Calculated properties

compound	system	method	remark	result
gaseous AlMe(OMe)2	name: dimethoxo(methyl)aluminium	G0W0@ωB97X-D3(BJ)//ωB97X-D3(BJ)	-	binding energy of occupied level 1 (counted from the highest, with levels of like energy grouped) 10.5 eV
gaseous CF3CO	name: trifluoroacetyl radical	G0W0@ωB97X-D3(BJ)//ωB97X-D3(BJ)	not checked against measurements	binding energy of occupied level 1 (counted from the highest, with levels of like energy grouped) 10.2 eV; binding energy of occupied level 2 (counted from the highest, with levels of like energy grouped) 14.7 eV; binding energy of occupied level 3 (counted from the highest, with levels of like energy grouped) 15.9 eV; binding energy of occupied level 4 (counted from the highest, with levels of like energy grouped) 16.0 eV; binding energy of occupied level 5 (counted from the highest, with levels of like energy grouped) 16.2 eV; binding energy of occupied level 6 (counted from the highest, with levels of like energy grouped) 16.2 eV
gaseous Mg(SH)	name: (sulfanyl)magnesium	G0W0@ωB97X-D3(BJ)//ωB97X-D3(BJ)	not checked against measurements	binding energy of occupied level 1 (counted from the highest, with levels of like energy grouped) 7.5 eV; binding energy of occupied level 2 (counted from the highest, with levels of like energy grouped) 9.2 eV; binding energy of occupied level 3 (counted from the highest, with levels of like energy grouped) 10.2 eV; binding energy of occupied level 4 (counted from the highest, with levels of like energy grouped) 10.7 eV; binding energy of occupied level 5 (counted from the highest, with levels of like energy grouped) 13.3 eV; binding energy of occupied level 6 (counted from the highest, with levels of like energy grouped) 21.3 eV
gaseous Cu(OH)(Me-amd)	name: (N,N'-dimethylacetamidinato)(hydroxo)copper	G0W0@ωB97X-D3(BJ)//ωB97X-D3(BJ)	not checked against measurements	binding energy of occupied level 1 (counted from the highest, with levels of like energy grouped) 8.0 eV; binding energy of occupied level 2 (counted from the highest, with levels of like energy grouped) 9.3 eV; binding energy of occupied level 3 (counted from the highest, with levels of like energy grouped) 9.9 eV; binding energy of occupied level 4 (counted from the highest, with levels of like energy grouped) 10.0 eV; binding energy of occupied level 5 (counted from the highest, with levels of like energy grouped) 10.2 eV; binding energy of occupied level 6 (counted from the highest, with levels of like energy grouped) 10.5 eV
gaseous SeCl(NHMe)	name: chloro(methylamido)selenium	G0W0@ωB97X-D3(BJ)//ωB97X-D3(BJ)	-	binding energy of occupied level 1 (counted from the highest, with levels of like energy grouped) 9.0 eV; binding energy of occupied level 2 (counted from the highest, with levels of like energy grouped) 10.2 eV; binding energy of occupied level 3 (counted from the highest, with levels of like energy grouped) 11.4 eV; binding energy of occupied level 4 (counted from the highest, with levels of like energy grouped) 12.1 eV; binding energy of occupied level 5 (counted from the highest, with levels of like energy grouped) 12.9 eV; binding energy of occupied level 6 (counted from the highest, with levels of like energy grouped) 14.1 eV
gaseous Hf(NiPr2)(OMe)3	name: (diisopropylamido)trimethoxohafnium	G0W0@ωB97X-D3(BJ)//ωB97X-D3(BJ)	not checked against measurements	binding energy of occupied level 1 (counted from the highest, with levels of like energy grouped) 7.7 eV; binding energy of occupied level 2 (counted from the highest, with levels of like energy grouped) 9.9 eV; binding energy of occupied level 3 (counted from the highest, with levels of like energy grouped) 10.1 eV; binding energy of occupied level 4 (counted from the highest, with levels of like energy grouped) 10.3 eV; binding energy of occupied level 5 (counted from the highest, with levels of like energy grouped) 10.8 eV; binding energy of occupied level 6 (counted from the highest, with levels of like energy grouped) 11.0 eV
gaseous SiMe(CF3)	name: methyl(trifluoromethyl)silicon	G0W0@ωB97X-D3(BJ)//ωB97X-D3(BJ)	-	binding energy of occupied level 1 (counted from the highest, with levels of like energy grouped) 9.6 eV; binding energy of occupied level 2 (counted from the highest, with levels of like energy grouped) 11.8 eV; binding energy of occupied level 3 (counted from the highest, with levels of like energy grouped) 14.8 eV; binding energy of occupied level 4 (counted from the highest, with levels of like energy grouped) 14.8 eV; binding energy of occupied level 5 (counted from the highest, with levels of like energy grouped) 14.9 eV; binding energy of occupied level 6 (counted from the highest, with levels of like energy grouped) 15.5 eV
gaseous [InF3]2	name: indium trifluoride dimer	G0W0@ωB97X-D3(BJ)//ωB97X-D3(BJ)	-	binding energy of occupied level 1 (counted from the highest, with levels of like energy grouped) 14.6 eV
gaseous GeCl3(NiPr2)	name: trichloro(diisopropylamino)germane	G0W0@ωB97X-D3(BJ)//ωB97X-D3(BJ)	-	binding energy of occupied level 1 (counted from the highest, with levels of like energy grouped) 9.0 eV; binding energy of occupied level 2 (counted from the highest, with levels of like energy grouped) 11.4 eV; binding energy of occupied level 3 (counted from the highest, with levels of like energy grouped) 11.6 eV; binding energy of occupied level 4 (counted from the highest, with levels of like energy grouped) 11.8 eV; binding energy of occupied level 5 (counted from the highest, with levels of like energy grouped) 12.1 eV; binding energy of occupied level 6 (counted from the highest, with levels of like energy grouped) 12.4 eV
gaseous AlMe(NMe2)2	name: bis(dimethylamido)(methyl)aluminium	G0W0@ωB97X-D3(BJ)//ωB97X-D3(BJ)	-	binding energy of occupied level 1 (counted from the highest, with levels of like energy grouped) 8.1 eV
gaseous Mn(CO)3	name: tricarbonylmanganese	G0W0@ωB97X-D3(BJ)//ωB97X-D3(BJ)	not checked against measurements	binding energy of occupied level 1 (counted from the highest, with levels of like energy grouped) 6.6 eV; binding energy of occupied level 2 (counted from the highest, with levels of like energy grouped) 7.0 eV; binding energy of occupied level 3 (counted from the highest, with levels of like energy grouped) 7.5 eV; binding energy of occupied level 4 (counted from the highest, with levels of like energy grouped) 8.4 eV; binding energy of occupied level 5 (counted from the highest, with levels of like energy grouped) 8.6 eV; binding energy of occupied level 6 (counted from the highest, with levels of like energy grouped) 8.9 eV
gaseous SnMe3Et	name: ethyltrimethyltin	G0W0@ωB97X-D3(BJ)//ωB97X-D3(BJ)	-	binding energy of occupied level 1 (counted from the highest, with levels of like energy grouped) 9.5 eV
gaseous CF3O	name: trifluoromethoxy radical	G0W0@ωB97X-D3(BJ)//ωB97X-D3(BJ)	not checked against measurements	binding energy of occupied level 1 (counted from the highest, with levels of like energy grouped) 14.0 eV; binding energy of occupied level 2 (counted from the highest, with levels of like energy grouped) 14.8 eV; binding energy of occupied level 3 (counted from the highest, with levels of like energy grouped) 16.1 eV; binding energy of occupied level 4 (counted from the highest, with levels of like energy grouped) 16.2 eV; binding energy of occupied level 5 (counted from the highest, with levels of like energy grouped) 16.9 eV; binding energy of occupied level 6 (counted from the highest, with levels of like energy grouped) 17.3 eV
gaseous ReF5	name: rhenium pentafluoride	G0W0@ωB97X-D3(BJ)//ωB97X-D3(BJ)	not checked against measurements	binding energy of occupied level 1 (counted from the highest, with levels of like energy grouped) 10.8 eV; binding energy of occupied level 2 (counted from the highest, with levels of like energy grouped) 14.7 eV; binding energy of occupied level 3 (counted from the highest, with levels of like energy grouped) 15.1 eV; binding energy of occupied level 4 (counted from the highest, with levels of like energy grouped) 15.4 eV; binding energy of occupied level 5 (counted from the highest, with levels of like energy grouped) 17.0 eV; binding energy of occupied level 6 (counted from the highest, with levels of like energy grouped) 17.3 eV
gaseous HfCl(OH)2	name: chlorodihydroxohafnium	G0W0@ωB97X-D3(BJ)//ωB97X-D3(BJ)	not checked against measurements	binding energy of occupied level 1 (counted from the highest, with levels of like energy grouped) 7.0 eV; binding energy of occupied level 2 (counted from the highest, with levels of like energy grouped) 11.5 eV; binding energy of occupied level 3 (counted from the highest, with levels of like energy grouped) 11.6 eV; binding energy of occupied level 4 (counted from the highest, with levels of like energy grouped) 12.2 eV; binding energy of occupied level 5 (counted from the highest, with levels of like energy grouped) 12.4 eV; binding energy of occupied level 6 (counted from the highest, with levels of like energy grouped) 12.6 eV
gaseous TiBr4	name: titanium tetrabromide	G0W0@ωB97X-D3(BJ)//ωB97X-D3(BJ)	not checked against measurements	binding energy of occupied level 1 (counted from the highest, with levels of like energy grouped) 10.8 eV; binding energy of occupied level 2 (counted from the highest, with levels of like energy grouped) 11.9 eV; binding energy of occupied level 3 (counted from the highest, with levels of like energy grouped) 12.1 eV; binding energy of occupied level 4 (counted from the highest, with levels of like energy grouped) 12.4 eV; binding energy of occupied level 5 (counted from the highest, with levels of like energy grouped) 13.2 eV; binding energy of occupied level 6 (counted from the highest, with levels of like energy grouped) 24.2 eV